With PBEsol, we obtain for hexagonal Ca2Cu3Ge (space group P63/mmc) a bulk modulus K of 77 GPa.
With HSE06, we obtain for a (0001) film of Ge3N4 (t ≈ 8 Å, outermost N atoms replaced with Sb) an IP of 5.65 eV.
Calculations on Ga substituting for B (site 1 of 2) in InAl3B2As6 (space group P1) (1 in 8) with PBEsol yield a ΔE_sub of -2.23 eV.
With HSE06, we obtain for a (0001) film of Au3Sb2 (t ≈ 8 Å, outermost Au atoms replaced with Pt) a work function Φ of 4.63 eV.
Calculations on the (010) facet of orthorhombic Sc2PtPdGa4 (space group Amm2) (8.4 Å thick film) with r2SCAN yield a work function Φ of 4.36 eV.
With PBEsol, we obtain for the (001) facet of orthorhombic BaPdZn2 (space group Cmcm) (11.3 Å thick film) a surface energy of 0.80 J/m^2.
With r2SCAN, we obtain for Y4IrSi7 (space group P-6m2) (middle pair) (remark: doubtful: the cell, or its vacuum, may be too small for this result) a pair interaction energy E_int (negative values indicate attraction) of 0.899 eV.
With DD-RSH-CAM, we obtain for monoclinic Mg2CdZn3O6 (space group Pm) a calculated maximum bandgap in the neighbourhood of the Fermi energy of 4.109 eV and a calculated electronic gap between occupied and empty levels of 4.109 eV.
Calculations on Ni2VS4 (space group Imma) with PBEsol+DMFT yield a max. long-lived d moment (PM state) of 0.747 μ_B and a highest instantaneous on-site magnetic moment of the d electrons of 1.936 μ_B.
With HISS, we obtain for an Ag_{Pd} center in cubic BaSr3Pd (space group Pm-3m) (Ag doping level: 12.5%) a density of states within about 0.4 eV of the Fermi energy of 0.725 states/eV per atom.
With HSE06, we obtain for Ba2Pt3Ga (space group Pmm2) a density of states within about 0.4 eV of the Fermi energy of 0.381 states/eV per atom.
Calculations on Hf substituting for Ta in AlB2-type TaB2 (space group P6/mmm) (1 in 8) with HSE06 yield a density of states within about 0.4 eV of the Fermi energy of 0.267 states/eV per atom.
With r2SCAN, we obtain for the (100) facet of tetragonal CaPtAuAl2 (space group P4/nmm) (6.4 Å thick film) (remark: doubtful) a density of states within about 0.2 eV of the Fermi energy of 0.357 states/eV per atom.
Calculations on a neutral S_{i} center in cubic CdZnS2 (space group F-43m) (32-atom supercell, referenced to the pure elements) with PET-OMAD-S (machine-learned potential) yield a formation enthalpy of 1.67 eV.
With revM11, we obtain for Rh substituting for Mg in NiAs-type MgTe (space group P63/mmc) (1 in 18) (remark: doubtful) a calculated maximum bandgap in the neighbourhood of the Fermi energy of 4.734 eV and a calculated electronic gap between occupied and empty levels of 4.734 eV. As measured, undoped MgTe (phase not stated) has a band gap of 3.49 eV.
With PBEsol, we obtain for P substituting for O (next to 1 Zn) in Sr2ZnO3 (space group Immm) (1 in 15) a calculated electronic gap between occupied and empty levels of 0.198 eV.
Calculations on a Gd_{Ti} center in cubic SrTiO3 (Gd doping level: 25%) with PBEsol yield a lattice parameter a of 4.003 Å, a ⟨d⟩ from the doped site to its 6 NNs of 2.130 Å and a relative change in volume per atom of 8.867 %.
With PBEsol, we obtain for tetragonal Y3Si2 (space group P4/mbm) a density of states within about 0.4 eV of the Fermi energy of 0.831 states/eV per atom, a G_VRH of 49.87 GPa, a polycrystalline Young's modulus (Hill) of 124.1 GPa, a C11 of 167.5 GPa, a C12 of 42.44 GPa and a C13 of 49.84 GPa.
With r2SCAN, we obtain for monoclinic Ti3Pt2Ni (space group P21/m) (remark: doubtful: it relaxed to a cell whose proportions differ from the given one's by over 8%) a formation energy of -0.81 eV atom⁻¹.
Calculations on a neutral Ti_{i} center in orthorhombic Ti5Mo3N4 (space group Pmm2) (24-atom simulation cell) with GAM yield a density of states within about 0.4 eV of the Fermi energy of 0.632 states/eV per atom.
Calculations on a neutral V_{O} center (site 9 of 12) in triclinic MoO3 (space group P1) (32-atom supercell, Mo-rich conditions) with PET-OMAD-S (machine-learned potential) yield a formation enthalpy of 0.48 eV.
With PBEsol, we obtain for a Pd_{Au} center in auricupride (AuCu3) (1 of 8 replaced) a density of states within about 0.4 eV of the Fermi energy of 0.281 states/eV per atom.
With vdW-DF2, we obtain for a Cd_{Mg} center in tetragonal BaCaMgAu2 (space group I-4m2) (1 of 5 replaced) a ΔE_sub of -0.19 eV.
With LDA, we obtain for perovskite RbCaH3 an average electron effective mass of 0.46 m₀.
Calculations on the (001) facet of orthorhombic HfMoGe (space group Pnma) (8.3 Å thick film) with BEEF-vdW (remark: doubtful: it includes the strain energy of another functional's geometry) yield a surface energy of 2.20 J/m^2.
Calculations on the (010) facet of monoclinic MgCdSSe (space group Pm) (10.4 Å thick film) with PBEsol yield an E_vac − E_CBM of 4.00 eV.
With HSE06, we obtain for a neutral V_{Nb} center (next to 4 S and 2 Se) in orthorhombic NbMoS2Se2 (space group Imm2) (24-atom supercell, referenced to the pure elements) (remark: doubtful: it includes the strain energy of another functional's geometry) a formation enthalpy of 5.86 eV.
Calculations on the (010) surface of CaO2 (space group Pna21) (7.2 Å film) with r2SCAN yield an IP of 4.41 eV.
With vdW-DF-C09, we obtain for the (10-10) facet of rhombohedral Sr5Mg (space group R32) (6.0 Å thick film) a density of states within about 0.2 eV of the Fermi energy of 0.789 states/eV per atom.
Calculations on the (001) surface of Al12Si (space group Im-3) (11.4 Å film) with PBEsol yield a surface energy of 1.01 J/m^2.
Calculations on the (110) surface of FeAuSb4 (space group P2/m) (9.4 Å film) with WC yield a work function Φ of 4.56 eV.
Calculations on the (10-10) facet of hexagonal GdNiAl (space group P-62m) (11.8 Å thick film) with PBEsol yield a calculated band gap of 0.00 eV.